hydroxylated m-HfO<sub>2</sub>(001) at a bridging OH coverage of 7.6 nm⁻², surface Hf atom (bonded to 6 O, and to F of the adsorbate; 1.0 Å below the adsorbate-free surface's top heavy atom) beside reacted ClF3 (split into ClF2 (on Hf and O) and F (on Hf)), adsorbed at an areal density of 0.95/nm² / r2SCAN+rVV10 (remark: other products may be lower) / shortest bond length Hf-O: 2.01 Å / longest bond length Hf-O: 2.34 Å / bond length Hf-F (to the adsorbate): 1.98 Å
Pb<sub>2</sub>ZrTiO<sub>6</sub> in #160, Re substituting for Pb (Re<sub>Pb</sub>), substitutional site 3a, coordination number 9 with O ligands, mean bond length at the site 2.77 Å / DD-RSH-CAM (remark: this charge state isn't settled) / distance from the Re atom to its nearest neighbour, O (charge -1): 2.02 Å / displacement of the Re atom from the lattice site (charge -1): 1.45 Å / distance from the Re atom to its nearest neighbour, O (charge -3): 2.11 Å / displacement of the Re atom from the lattice site (charge -3): 1.58 Å
AlN, W substituting for Al (W<sub>Al</sub>), charge -1, spin 2, about Cs symmetry, nucleus: N with 3 Al at 1.85 to 1.87 Å and 1 W at 2.09 Å, 2.09 Å from the atom with the most spin / DD-PBE0 on HSE06 geometries (remark: sensitive to the k-mesh) / isotropic ¹⁴N hyperfine coupling a: -0.48 MHz / axial ¹⁴N hyperfine coupling b (A∥ = a + 2b): -0.84 MHz / quadrupole coupling eQVzz/h of ¹⁴N: 0.70 MHz / net spin on the atom (in its Voronoi cell): 0.157 electrons
free-standing (101) slab of polar orthorhombic (Pca21) Hf<sub>0.5</sub>Zr<sub>0.5</sub>O<sub>2</sub> with 8 cation layers, alternating hafnium and zirconium planes, polar direction c, 1 by 2 cell of area 74 Å² in which the positive face gains 3 OH⁻ and the negative face gains 3 H⁺ / r2SCAN+rVV10 (remark: not checked against measurements) / change from the bulk in the spacing between cation layers 1 and 2 (counted from the polarization's positive face): -5.2 % / change from the bulk in the spacing between cation layers 2 and 3 (counted from the polarization's positive face): -2.5 % / change from the bulk in the spacing between cation layers 3 and 4 (counted from the polarization's positive face): -1.3 % / change from the bulk in the spacing between cation layers 4 and 5 (counted from the polarization's positive face): 0.8 %
In-Ga-Zn oxide (amorphous, 1:3:2 metal atomic ratio), O atom (bonded to 1 In, 1 Ga and 2 Zn at 1.86 to 2.24 Å), quenched structure 6, no defects / r²SCAN (remark: such values missed their lab check; a learned potential made the glass) / quadrupole coupling C_Q of ¹⁷O: 2.29 MHz / field-gradient asymmetry η: 0.65
a free-standing (101) film of 6 cation layers cut from tetragonal (P42/nmc) ZrO2, indexed on a 3.6 × 3.6 × 5.2 Å cell, 1×2 cell, bare, doped with 1 Si for Zr per 91 Å² cell, dopants in the outermost cation layer / r2SCAN on r2SCAN+rVV10 geometries (remark: not checked against measurements) / solution energy (taking up α-cristobalite and giving off monoclinic ZrO2): 0.639 eV per Si / change on doping in the vacuum-level step (face near the dopants minus far face): 0.44 eV
cubic Y<sub>2</sub>O<sub>3</sub> in #206, Al substituting for Y (Al<sub>Y</sub>), at the Y site with 6 O neighbors (average distance 2.28 Å), spin moment 2 μB in the +2 charge state and 1 μB in the +1 charge state / r²SCAN (remark: one charge would lose its carrier to a band; the host also self-traps holes; such energies were too low in their lab check) / vertical photoionization energy (hole release from charge +2): 0.69 eV
β-Si<sub>3</sub>N<sub>4</sub>, vacancy-Ti pair (Vac<sub>N</sub>–Ti<sub>Si</sub>), ground-state configuration in each charge state / DD-r2SCAN (remark: not checked against measurements) / lowest principal value of the elastic dipole (positive if it expands the crystal) (charge +1, Fermi level at the valence band top): -4.7 eV / middle principal value of the elastic dipole (positive if it expands the crystal) (charge +1, Fermi level at the valence band top): 3.1 eV / highest principal value of the elastic dipole (positive if it expands the crystal) (charge +1, Fermi level at the valence band top): 5.5 eV
hexagonal La<sub>2</sub>O<sub>3</sub>(0001) hydroxylated to 10.0 OH groups/nm², C atom (bonded to O and 2 C) of intact adsorbed hexafluoroacetylacetone (enol), adsorbed at an areal density of 0.83/nm² / PBEsol ΔSCF on r2SCAN+rVV10 geometries (remark: not checked against measurements; one of several forms of this termination; the surface is metastable, as it has a lower form; a bond of the surface opens; a little less sure, as it converged slowly) / core-level C 1s binding-energy shift (relative to C bonded to O and 2 C in gaseous Hhfac, 1.31, 1.36 and 1.52 Å from its heavy neighbours): -3.98 eV
pristine Mo(110), band of the up-and-down vibration of H bonded to three Mo (mixed with the in-plane vibration of H bonded to three Mo; one mode per cell) at the reacting site after the step NH2* → NH* + H* (earlier: NH2 is adsorbed alone), 1.1 nm² supercell / r2SCAN+rVV10 (remark: not checked against measurements; the product may have lower forms) / infrared intensity (per cell, field normal to the surface): 0.9 km/mol
Os in #194, interstitial N (N<sub>i</sub>) diffusion, direction of maximum diffusivity [001], in N<sub>2</sub> at 1 bar, extrapolated from infinite dilution, compound phases not considered / PBEsol + harmonic transition-state theory on rescaled r2SCAN geometries and vibrations (remark: the same calculation in r2SCAN missed its lab check on diffusivities; reaching this path from the most stable site may cost more) / log10 of the permeability in atoms/(m s) (100 °C): -39.3 / log10 of the permeability in atoms/(m s) (400 °C): -13.9 / log10 of the permeability in atoms/(m s) (800 °C): -2.0
reaction Ru(cymene)(tmm)* → Ru(cyclo[C(CH(CH3)2)CHCHC(CH2)CHCH])(tmm)* + H* on Ru(0001) precovered with 7.5 NH per nm², 1.59 nm² cell, cymene: p-cymene, tmm: trimethylenemethane / harmonic transition-state theory on RPBE//rev-vdW-DF2 (remark: the layer has a lower arrangement that the search missed; any barrier to entering the layer is left out; may be too fast, as any rise to the separated fragments isn't counted) / log10 of the reaction probability per collision from the gas (300 °C, if the layer doesn't block it): -31.3
(100) silicon substrate, originally bare with buckled dimers in a p(2×2) pattern, that has taken up 5.1 × 10¹⁴ HCl/cm², recoil ejection of H from the surface, 1.18 nm² slab at 0 K, H launched at 3.906 eV along the outward normal from 0.81 Å below the top atom, 1 bond to substrate Si, single run / r2SCAN molecular dynamics / magnetic moment within the H's atomic spheres (at 2.05 fs): 0.00 μB / magnetic moment within the H's atomic spheres (at 4.59 fs): 0.00 μB / magnetic moment within the H's atomic spheres (at 8.18 fs): 0.30 μB / magnetic moment within the H's atomic spheres (at 14.9 fs): 0.35 μB / magnetic moment within the H's atomic spheres (at 49.8 fs): 0.38 μB / magnetic moment within the H's atomic spheres (at 73.58 fs): 0.38 μB
bare C54-TiSi2(001), C atom (in C3CoO3; bonded to O and Co, and to Ti of the surface; one of 2 alike) of reacted Co(CO)3(NO) (split into C3CoO3 (on Si and Ti), N (on Si and Ti) and O (on Si and Ti)), coverage 0.64 per nm² / PBEsol ΔSCF on r2SCAN+rVV10 geometries (remark: its lab check passed, but had no case like this; the thin slab distorts; the surface is metastable, as it has a lower form; other products may be lower) / core-level C 1s binding energy (from the Fermi level, calibrated to one measured line): 286.22 eV
monoclinic Ga<sub>2</sub>O<sub>3</sub>, La substituting for Ga (La<sub>Ga</sub>), Ga_oct site, q = 0 / HSE06 (partly with r2SCAN force constants) + T-matrix (remark: not checked against measurements) / lowest resonant phonon-scattering frequency (sharp or broad, from the scattering phase shifts): 1.5 THz
gaseous SnH3(OMe), name: trihydrido(methoxo)tin / binary-encounter-Bethe (BEB) theory on G0W0 levels//ωB97X-D3(BJ) (remark: this method missed its lab check) / peak total electron-impact ionization cross section: 10.0 Å²
(2×1)-reconstructed Ge(100) surface with one Ge–SH and one Ge–H per dimer, all Ge–SH on the same side of the row, C atom (in C2H6In; bonded to 3 H and In; one of 2 alike) of the adsorbed product of the step S-H* + InMe3 → S-InMe2* + CH4, adsorbed at an areal density of 0.78/nm² / r2SCAN ΔSCF on r2SCAN+rVV10 geometries (remark: not checked against measurements; the product may have lower forms) / core-level C 1s binding-energy shift (relative to C bonded to 3 H and In in gaseous InMe3): -0.80 eV / initial-state part of the C 1s shift (relative to C bonded to 3 H and In in gaseous InMe3): 0.56 eV / final-state (screening) part of the C 1s shift (relative to C bonded to 3 H and In in gaseous InMe3): -1.36 eV
bare Ir(111) surface, C atom (bonded to N and 3 C) of intact adsorbed tBuNH2, adsorbed at an areal density of 0.98/nm² / r2SCAN+rVV10 / bond length C-N: 1.51 Å / shortest bond length C-C: 1.52 Å / longest bond length C-C: 1.53 Å / height above the adsorbate-free surface's top heavy atom: 3.4 Å
F_i defect in amorphous Ga-Zn oxide, cation ratio Ga:Zn = 1:2, averaged across sites / HISS + transition-state theory with r2SCAN prefactors (remark: a learned potential made the glass; not checked against measurements; a lower hop is often missed; one hop doesn't show how mobile it is) / log10 of the lowest-barrier hop's rate per second (charge -1, F moves to another place, at 100 °C): 0.5 / log10 of the lowest-barrier hop's rate per second (charge -1, F moves to another place, at 250 °C): 4.1 / log10 of the lowest-barrier hop's rate per second (charge -1, F moves to another place, at 400 °C): 6.1
GaP, Zr substituting for Ga (Zr<sub>Ga</sub>), ground-state configuration in each charge state / DD-r2SCAN (remark: not checked against measurements) / transition level above valence band (0/-1): 1.94 eV / pressure coefficient of the transition level's height above the valence band (0/-1): -3 meV/GPa / pressure coefficient of the transition level's depth below the conduction band (0/-1): -15 meV/GPa
α-Al<sub>2</sub>O<sub>3</sub> in #167, Si substituting for Al (Si<sub>Al</sub>), spin state with total moment 1 μB for defect charge -2 and 0 μB for defect charge -3 / r²SCAN (remark: one vibration describes it poorly; one charge would lose its carrier to a band; from an extrapolated curve; such barriers missed their lab check, and real ones can be far lower) / Marcus capture barrier (electron capture at charge -2): 0.56 eV
orthorhombic Sb<sub>2</sub>S<sub>3</sub>, Hf substituting for Sb (Hf<sub>Sb</sub>), 4c Wyckoff site, 5 S neighbors, mean distance 2.70 Å / DD-RSH-CAM (remark: spin-orbit coupling matters here, and is left out; less sure for a partly filled d or f shell; this method missed its lab check) / transition level above valence band (+1/-1): 1.44 eV / transition level below conduction band (+1/-1): 0.38 eV
In-Ga-Zn oxide (amorphous, 1:4:1 metal atomic ratio), O atom (bonded to 2 Ga and 1 Zn; to 3 Ga and 1 Zn without the defect; 3.45 Å from the defect) at interstitial H (charge -1; as a hydroxyl; nearest metals Ga at 2.5 Å, Ga at 2.5 Å, Ga at 2.7 Å, Ga at 2.9 Å and Zn at 2.9 Å) / HSE06 on r2SCAN geometries (remark: such values missed their lab check; a learned potential made the glass; metals trap two of the electrons, and in HSE06 such forms are almost never as stable as charge +1; includes a lasting rearrangement of the glass) / quadrupole coupling C_Q of ¹⁷O: 4.28 MHz
amorphous Ga-Zn oxide (Ga:Zn = 2:1), Ga atom (bonded to 4 O; 3.97 Å from the defect) at an O vacancy (charge 0; the missing O was bonded to 2 Ga and 1 Zn; nearest metals Ga at 1.2 Å, Ga at 1.5 Å, Zn at 2.7 Å, Ga at 3.5 Å and Zn at 3.6 Å) / LAK on r2SCAN geometries (remark: such values missed their lab check; a learned potential made the glass; includes a lasting rearrangement of the glass) / quadrupole coupling C_Q of ⁷¹Ga: -17.9 MHz
amorphous In-Zn oxide (In:Zn = 1:1), O atom (bonded to 2 In and 1 Zn; 3.18 Å from the defect) at interstitial H (charge +1; as a hydroxyl; nearest metals In at 2.6 Å, Zn at 2.6 Å, In at 2.6 Å, In at 2.7 Å and In at 3.2 Å) / HSE06 on r2SCAN geometries (remark: such values missed their lab check; a learned potential made the glass) / quadrupole coupling C_Q of ¹⁷O: 5.44 MHz
In vacancy near the interface of HfO<sub>2</sub> on In-terminated InAs(001), 6.7 Å into the InAs from interface 2, the lower cation-terminated (001) face of InAs against HfO2, at a site bonded to 4 As / HISS (remark: one site in one model; the defect moves or rebonds away from this site; the same calculation in HSE06 missed its lab check) / transition level above valence band of InAs (+3/+1): 0.34 eV
zinc-blende GaAs in F-43m, Si on As's site next to Si on As's site, charge -1, spin 1/2, about C2v symmetry, nucleus: Ga with 2 Si at 2.43 to 2.44 Å and 2 As at 2.46 Å, 2.43 Å from the atom with the most spin / DD-PBE0 on HSE06 geometries (remark: probably depends on the cell's size; the isotropic part lacks core polarization) / isotropic ⁶⁹Ga hyperfine coupling a: -75.6 MHz / axial ⁶⁹Ga hyperfine coupling b (A∥ = a + 2b): 27.8 MHz
indium zinc oxide (amorphous, 1 In per 3 Zn), O atom (bonded to 2 In and 2 Zn at 1.97 to 2.34 Å), quenched structure 5, no defects / HSE06 on r2SCAN geometries (remark: such values missed their lab check; a learned potential made the glass) / quadrupole coupling C_Q of ¹⁷O: -2.13 MHz
InGaZnO<sub>4</sub> (amorphous, quench rate = 3 K/ps), O atom (bonded to 2 In and 1 Zn; 1.54 Å from the defect) at interstitial H (charge +1; as a hydroxyl; nearest metals Ga at 2.2 Å, Zn at 2.4 Å, Zn at 2.4 Å, Zn at 2.5 Å and In at 2.7 Å) / HSE06 on r2SCAN geometries (remark: such values missed their lab check; a learned potential made the glass) / quadrupole coupling C_Q of ¹⁷O: 4.27 MHz
quartz (SiO<sub>2</sub>) in #154, Ge-F pair (Ge<sub>Si</sub>–F<sub>O</sub>), ground-state configuration in each charge state / DD-r2SCAN (remark: the supercell may bias an open shell's anisotropy; not checked against measurements) / slope of the formation energy with tensile biaxial strain in the (001) plane (charge 0): -80 meV/% / slope of the formation energy with tensile strain under uniaxial stress along [100] (charge 0, minimum over orientations): -52 meV/% / slope of the formation energy with tensile strain under uniaxial stress along [100] (charge 0, maximum over orientations): -16 meV/%
reaction CH3C(CH2)CH2* → tmm* + H* on Al-terminated Ni2Al3(10-11), tmm: trimethylenemethane / rev-vdW-DF2 / C-H distance in the transition state (breaking bond): 1.68 Å / magnitude of the transition state's imaginary frequency (rigid slab): 849 cm-1 / net Bader charge on the adsorbate in the transition state: -1.64 e / zero-point correction to the forward barrier: -0.15 eV
diamond (C), N-Mg pair (N<sub>C</sub>–Mg<sub>C</sub>), charge +1, spin 1, about C3v symmetry, nucleus: C with 4 C at 1.52 to 1.55 Å, 2.32 Å from the atom with the most spin, mean of 6 alike / HSE / principal ¹³C hyperfine value (smallest in size): 9.37 MHz / principal ¹³C hyperfine value (middle in size): 9.51 MHz / principal ¹³C hyperfine value (largest in size): 17.1 MHz / core-polarization part of the isotropic ¹³C hyperfine coupling: -2.43 MHz